Q: What does r2SCAN give for a dilute Mn impurity in τ-boride Ta2Ni21B6 (remark: it replaces Ni)?
A: The heat of solution at saturation is -0.06 eV, the change of volume is 2.4 Å³ per solute atom and the solute moment is 3.6 μB.

Q: What does r2SCAN give for a dilute Hf impurity in tetragonal V5Si3 (remark: it replaces V)?
A: The heat of solution at saturation is 1.10 eV and the change of volume is 8.8 Å³ per solute atom.

Q: What does r2SCAN give for a dilute Sn impurity in Cu3Ag in P4/mmm (remark: it replaces Ag)?
A: The heat of solution at saturation is 0.01 eV and the change of volume is 4.7 Å³ per solute atom.

Task: estimate the r2SCAN result for a dilute Rh impurity in ordered W0.875Mo0.125 in Im-3m (remark: it replaces Mo).
Answer: heat of solution at saturation 1.32 eV, change of volume -1.5 Å³ per solute atom and strongest binding with a neighbouring vacancy 0.47 eV

Q: What does r2SCAN give for a dilute Al solute in DyNi2Ga3 in P6/mmm (remark: it replaces Ga)?
A: The heat of solution at saturation is 0.31 eV and the change of volume is 0.2 Å³ per solute atom.

Task: estimate the r2SCAN result for a dilute Au impurity in Ta3S2 in Aem2 (remark: it replaces S).
Answer: heat of solution at saturation 1.37 eV and change of volume 0.3 Å³ per solute atom

Task: estimate the r2SCAN result for a dilute Al impurity in SrPdIn4 in Cmcm (remark: it replaces In).
Answer: heat of solution at saturation 0.64 eV and change of volume -7.0 Å³ per solute atom

Task: estimate the r2SCAN result for a dilute B solute on Ge's site in Mn2CoGe in Imm2.
Answer: heat of solution at saturation 1.58 eV, change of volume -7.3 Å³ per solute atom and solute moment 0.1 μB